[PW6B95-D3(BJ)//ωB97X-D3(BJ)] the gas-phase protolysis TiBr4 + CH3CH2OH → Ti(CH3CH2O)Br3 + HBr (remark: the same calculation in ωB97M-V missed its lab check on activation energies): 298 K activation enthalpy for the singlet channel measured from the separated-reactant asymptote = 16.8 kJ mol⁻¹
[LAK + Landauer transport] Ni-decorated Σ13 [001](320) symmetrical tilt boundary in fcc copper, solute in place of Cu, solute density per area 1.45 nm⁻² (remark: the same calculation in r2SCAN missed its lab check on pure metals' clean boundaries; the solute hardly binds there; the solute's site lies off the boundary plane; may not be converged): impurity-induced excess boundary resistance (resistance × area) = 0.023 fΩ m², Sharvin-corrected specific resistance = 0.144 fΩ m², average reflection probability R = 14.3 %, conductance per area from the Landauer formula = 0.9959 ×10¹⁵ S/m²
[PBEsol on HSE06 geometries] monoclinic zirconium dioxide, (Si_Zr–Al_Zr) defect complex, charge 0, spin 1/2, about C1 symmetry, nucleus: Al with 6 O at 1.87 to 2.02 Å, part of the defect, 4.98 Å from the atom with the most spin (remark: a lower, rearranged state exists): e²qQ/h of ²⁷Al = 5.69 MHz, Voronoi spin population of the atom = 0.000 electrons
[r²SCAN] amorphous In-Ga-Zn oxide (In:Ga:Zn = 1:3:6), O atom (bonded to 2 Ga and 1 Zn; to 1 In, 2 Ga and 1 Zn without the defect; 3.20 Å from the defect) at an O vacancy with one H 2.4 Å away (charge -1; as H on metal; the missing O was bonded to 2 In, 1 Ga and 1 Zn; the metals nearest to the vacant site are In at 1.7 Å, Ga at 1.9 Å, Zn at 2.3 Å, In at 2.6 Å and Zn at 3.4 Å) (remark: not checked against measurements; a learned potential made the glass; it may ionize in a larger cell; metals trap two of the electrons, and in HSE06 such forms are almost never as stable as charge +1; without the cell's charged background, about 0.2 eV higher per unit of positive charge; with the core hole its sign may differ): O 1s BE shift (initial state only) vs. mean O BE of the defect-free film = -0.54 eV, change in the atom's initial-state O 1s binding energy on introducing the defect = -0.43 eV
[harmonic transition-state theory on optB88-vdW//rev-vdW-DF2] reaction Ti(N(CH3)2)2Cl2* + SiH3* → Ti(N(CH3)2)2Cl* + SiH3Cl* on Si/Ti-terminated Ti5Si3(0001) (remark: the same calculation in rev-vdW-DF2 missed its lab check on barriers; the program warned about an electronic state; the barrier may be too low, as DFT didn't follow the whole path; the barrier may be far too high, as the path may not begin at the reactant's lowest pose): log10 k_fwd (s⁻¹ per site, unit coverages) at 200 °C = 2.7, log10 k_fwd (s⁻¹ per site, unit coverages) at 300 °C = 4.5, log10 k_fwd (s⁻¹ per site, unit coverages) at 400 °C = 5.7, log10 of the backward rate constant in site⁻¹ s⁻¹ at 300 °C and unit coverages = 5.6
[r2SCAN+rVV10] bixbyite In2O3 exposing an adsorbate-free (111) plane, surface In atom (bonded to 5 O, and to O of the adsorbate; 1.1 Å below the adsorbate-free surface's top heavy atom) beside intact adsorbed MoO2Cl2, surface concentration Γ = 0.56 nm⁻² (remark: at best metastable, as a reacted form is lower): min. In-O bond distance = 2.10 angstrom, In-O bond length (max) = 2.25 angstrom, In(surface)-O(adsorbate) bond distance = 2.31 angstrom
[HSE06] Ga7AlAs8 in F-43m, Pb on Ga's site, an ordered alloy, on the 4a site with 4 As neighbours at a mean 2.46 Å (remark: this method missed its lab check): maximum stable charge state = 1 e, q_min (lowest stable charge state) = 0.00 e
[r2SCAN+rVV10//rev-vdW-DF2] Mo(CH2CHCH2)3(CH2CHCH) adsorbed on the Mo(110) surface precovered with 9.1 × 10^14 O atoms/cm², simulation cell of 1.75 nm² in the surface plane (remark: the same calculation in rev-vdW-DF2 missed its lab check on clean surfaces): formation energy relative to Mo(s), CH4(g) and H2(g) = 11.47 eV, change in adsorption energy relative to the clean surface (positive = weaker binding) = 3.43 eV
[HSE06 ΔSCF on r2SCAN geometries] quartz-type germania, (Y_Ge–P_Ge) defect complex, charge 0, atom: Y with 4 O at 2.08 to 2.20 Å, part of the defect (remark: such values missed their lab check, which had only other elements): Y 3d XPS chemical shift vs. Y on the Ge site (q = -1) = 0.96 eV
[CCSD(T)//ωB97X-D3(BJ)] gas-phase ion-pair formation e⁻ + Mo(NCMe)2 → Mo(NCMe)⁻ + MeCN⁺ + e⁻, NCMe: acetonitrile (remark: not checked against measurements; a ground state's spin is unsure): thermochemical threshold E_th(0 K) = 13.26 eV
[HSE06] near-interface V_O–F defect in the o-Hf0.5Zr0.5O2(100)/a-SiO2 stack, d_int = 5.7 Å (in a-SiO2, from interface #1) (remark: one site in one model): net magnetic moment (spin only) in charge state 0 = 1 μ_B, length of the shortest bond formed by the F atom, with Si, charge state 0 = 1.577 angstrom, net atomic charge on the F atom from IAO population analysis, charge state 0 = -0.54 e, Hirshfeld spin population of the most spin-polarized atom, Si, charge state 0 = 0.67 μ_B
[HSE06] zinc-blende gallium arsenide in F-43m, (O_As–Ga_As) defect complex, charge 0, spin 1/2, about C1 symmetry, nucleus: Ga with 4 Ga at 2.37 to 2.50 Å, part of the defect and with the most spin (remark: the isotropic part lacks core polarization): isotropic hyperfine parameter a(⁶⁹Ga) = -56.3 MHz, anisotropic part (A∥ − a_iso)/2 of the ⁶⁹Ga hyperfine interaction = 78.6 MHz
[DD-PBE0] hydrogen interstitial defect in a-In-Sn-O, In/Sn = 5/1, simulation cell of 155 atoms, sample ID 5 (remark: a learned potential made the glass; the activation energy is too high, to judge by measurements on In-Ga-Zn oxides): minimax barrier for long-range diffusion starting at the lowest-energy site, charge state +1 = 1.40 eV
[transition-state theory on HSE06-D3(BJ)//r2SCAN+rVV10 with a ωB97M-V cluster correction] α-cristobalite SiO2(101) surface with 4.9 single silanols/nm², etch step (*CH2)2(*O)SiF + H2O(g) → (*CH2)2SiF(OH) + *OH (H2O breaking the Si-O back bond; CH2 in place of two of the site's O neighbours), periodic slab with a lateral area of 1.63 nm² (remark: r2SCAN+rVV10 missed its lab check on barriers): log10 of the reaction rate per free site in s⁻¹ from the gas phase at 1 Torr and 25 °C = -20.1, log10 of the reaction rate per free site in s⁻¹ from the gas phase at 1 Torr and 250 °C = -10.8, log10 of the reaction rate per free site in s⁻¹ from the gas phase at 1 Torr and 600 °C = -5.8, log10 of the elementary-step rate constant in s⁻¹ from the adsorbed state at T = 25 °C = -19.7, log10 of the elementary-step rate constant in s⁻¹ from the adsorbed state at T = 250 °C = -6.3, log10 of the elementary-step rate constant in s⁻¹ from the adsorbed state at T = 600 °C = 0.8
[HSE06] near-interface C_O plus H in an a-Al2O3/a-In3GaZn2O8 stack, d_int = 2.3 Å (in a-In3GaZn2O8, from interface #1) (remark: one site in one model; a nearby site is lower; a lower state of another sort isn't counted; includes a wider rearrangement of the stack; its depth differs with its charge; not checked against measurements): energy released on binding a free H atom, with the defect in charge state +4 both before and after = 1.26 eV
[HSE06] beta-gallium(III) oxide, (Li_i–N_O) defect complex, charge +1, spin 1/2, on the O site with 3 Ga at a mean 1.87 Å, about C1 symmetry, nucleus: O with 3 Ga at 1.81 to 1.94 Å, 2.94 Å from the atom with the most spin: smallest-magnitude principal value of the ¹⁷O hyperfine tensor = -0.54 MHz, principal component of A(¹⁷O) with the second-largest magnitude = -0.55 MHz, oxygen-17 hyperfine interaction tensor eigenvalue farthest from zero = -13.2 MHz, core-polarization contribution to the ¹⁷O isotropic hyperfine coupling constant = 3.33 MHz
[r²SCAN] polar orthorhombic (Pca21) ZrO2 with Be on 3.12% of the cation sites and compensating vacancies on 1.56% of the O sites, (111) film at +2% biaxial strain, one quasi-random Zr31BeO63 cell, uniform polarization reversal with oxygen crossing the cation planes, through Pbcm (remark: the same calculation in r2SCAN+rVV10 missed its lab check; real films switch at far lower fields): intrinsic coercive field from max. dE/dP along the path, forward switching = 16.9 MV/cm, intrinsic E_c from the steepest slope of the path (backward) = 16.1 MV/cm
[ωB97X-D3(BJ)] product complex of the gas-phase silylation MoCp2Cl2 + SiH4 → Mo(SiH3)CpCl2 + CpH, 2S+1 = 1: molybdenum–carbon distance for the bond that the reaction cleaves = 2.18 angstrom, Mayer bond index of the Mo-C bond that the reaction cleaves = 2.56, hydrogen–silicon distance for the bond that the reaction cleaves = 3.13 angstrom, Mayer bond index of the H-Si bond that the reaction cleaves = 0.00, Mo–Si distance (bond formed in the reaction) = 2.65 angstrom, Mayer bond order (MBO) of the Mo–Si bond created during the reaction = 0.55
[rev-vdW-DF2] B* on Si-terminated NbSi2(10-12), 1.0 × 10¹⁴ B atoms/cm², lowest-energy position (remark: this method missed its lab check on pure metals): E_ad of B with μ_B = E(BH3) − (3/2) E(H2) (gas-phase molecules, negative if exothermic) = -1.18 eV
[LDA] monolayer NbOI2 in the NbOI2-type structure, -2% uniaxial strain along the halogen-bridged axis, other axis clamped, relaxed from a polar start (remark: the same calculation in r2SCAN+rVV10 missed its lab check; it has no polar well): metal polar displacement along the M–O chain axis = 0.000 angstrom
[RPBE//rev-vdW-DF2] the reaction SiH3Cl* → SiH2Cl* + H* on Si-terminated tetragonal MoSi2(112) precovered with 6.5 Br per nm², 1.24 nm² cell (remark: not checked against measurements; the surface itself rearranges; the layer rearranges into a higher form than its reference, and a lower one may exist; the layer has a lower arrangement that the search missed): ΔE of reaction with adsorbates at infinite separation = 0.75 eV
[r2SCAN+rVV10] a shorted capacitor of polar (Pca21) Hf0.5Zr0.5O2 (001) between W(110) electrodes, 8 cation planes thick, ordered alloy, bcc W strained to fit the film, abrupt single-domain model, polarization counted from cubic fluorite, polarized from bottom to top, with one added O atom in the top electrode, one per 79 Å², neutral cell, planes counted from the interface that the polarization points away from (remark: not checked against measurements): mean QTAIM charge of the cations in cation plane 1 = 2.45 e, mean QTAIM charge of the cations in cation plane 2 = 2.67 e, mean QTAIM charge of the cations in cation plane 3 = 2.67 e, mean QTAIM charge of the cations in cation plane 4 = 2.67 e, mean QTAIM charge of the cations in cation plane 5 = 2.67 e, mean QTAIM charge of the cations in cation plane 6 = 2.67 e
[harmonic transition-state theory on r2SCAN+rVV10//rev-vdW-DF2] breakdown of Hf(NH2)F4 already adsorbed on Hf/N-terminated HfN(100) into HfF4* and NH2* (remark: the same calculation in rev-vdW-DF2 missed its lab check on barriers): 200 °C forward rate constant, log10(k/s⁻¹) = -2.4, 300 °C forward rate constant, log10(k/s⁻¹) = 0.3, 400 °C forward rate constant, log10(k/s⁻¹) = 2.2, log10 of the backward rate constant in site⁻¹ s⁻¹ at 300 °C and unit coverages = 9.5
[DD-r2SCAN] β-silicon nitride, (O_i–Hf_Si) defect complex, M_tot = 0 μ_B at q = 0, M_tot = 1 μ_B at q = -1 (remark: a lower electronic state was found; one charge is never the lowest (negative U); such values missed their lab check): classical (Franck-Condon) emission energy for radiative electron capture at charge 0 = 0.76 eV, E_opt (vertical), electron photoionization to the conduction band from charge -1 = 6.71 eV, E_em for hole capture at q = -1 (vertical, if radiative) = 0.24 eV, vertical optical transition energy for hole ionization at q = 0 = 6.19 eV
[PBEsol ΔSCF on r2SCAN+rVV10 geometries] clean Si(111)(2×2), adatom–rest-atom model, C atom (in C5H7O2; bonded to H and 2 C) of reacted acetylacetone (enol) (split into C5H7O2 (on Si) and H (on Si)), surface concentration Γ = 0.65 nm⁻² (remark: not checked against measurements; the real surface's full reconstruction is left out; other products may be lower; less sure, as electrons probably drifted into a level that the hole pulls down): ΔBE(C 1s) vs. C bonded to H and 2 C in Hacac(g) = -0.59 eV
[DD-RSH-CAM] ordered Mg0.5Zn0.5O in Pmc21, Au_i defect, ordered alloy (remark: a lower state may be missing; spin-orbit coupling matters here, and is left out; less sure for a partly filled d or f shell; a charge may not be stable; the host's gap may be too wide; this method missed its lab check): charge-state transition level (+3/+2) referenced to the VBM = 1.14 eV, charge-state transition level (+3/+2) under the CBM = 4.59 eV, charge-state transition level (+2/+1) referenced to the VBM = 1.27 eV, charge-state transition level (+2/+1) under the CBM = 4.46 eV
[r²SCAN] BAs (F-43m) at 3.12% Si occupancy of the As site (1.1×10²¹ Si atoms per cm³), periodically doped with neutral impurities, r2SCAN cell parameters from before doping, excluding SOC (remark: not checked against measurements): ratio of doped to pristine band group velocity at the Fermi level, with supercell folding corrected for = 0.98, unfolded-band spectral weight at k_F = 96 %, contribution of silicon orbitals to the band on the Fermi surface (FS) = 3.1 %, band weight on replaced host atom (undoped, at FS) = 1.7 %
[DD-RSH-CAM] ferroelectric lithium niobate, Pb_Nb defect (remark: this charge state isn't settled): Pb–O nearest-neighbour bond length for charge -3 = 2.28 angstrom, Pb off-site displacement, q = -3 = 0.09 angstrom
[BEEF-vdW on rev-vdW-DF2 geometries] clean Pt(111) single-crystal surface, ordered monolayer of the alcohol C18H38O (R-OH → RO* + ½ H2, R = octadecyl), 5 × 10¹⁴ molecules/cm², 1 per cell (remark: not checked against measurements): reaction energy per molecule relative to the uncoated surface and gas-phase molecules (negative = favorable) = -0.21 eV, work function of the bare surface = 5.92 eV
[transition-state theory on HSE06-D3(BJ)//r2SCAN+rVV10] hydroxylated wurtzite ZnO(0001), OH_br density = 5.6 nm⁻² (br = bridging), reaction O-H* + AlMe2(OiPr) → O-AlMe(OiPr)* + CH4 (first ligand exchange), 1.08 nm² slab cell (remark: r2SCAN+rVV10 missed its lab check on barriers; the polar slab has an unscreened field): log10 of the rate coefficient in s⁻¹ for the barrier crossing out of an intermediate at 100 °C = -1.4, log10 of the rate coefficient in s⁻¹ for the barrier crossing out of an intermediate at 200 °C = 1.6, log10 of the rate coefficient in s⁻¹ for the barrier crossing out of an intermediate at 300 °C = 3.5, log10 of the rate coefficient in s⁻¹ for the barrier crossing out of an intermediate at 400 °C = 4.9
[ωB97M-V//ωB97X-D3(BJ)] gas-phase dissociative electron attachment e⁻ + MnCp(CO)(NCMe) → Mn(CO)(NCMe) + Cp⁻, NCMe: acetonitrile (remark: not checked against measurements; a ground state's spin is unsure; spin-contaminated): thermochemical threshold E_th(0 K) = 1.28 eV
[HSE06] vacant oxygen site near the boundary between (11-20)-oriented ZnO and its amorphous Al2O3 overlayer, 0.8 Å into the amorphous Al2O3 from interface 2, at a site bonded to 2 Al + 1 Zn, Fermi level at the VBM of ZnO, against O2 molecules (remark: one site in one model; not converged with the cell's size; not checked against measurements): formation energy of the +1 charge state = 3.50 eV, formation energy of the 0 charge state = 5.78 eV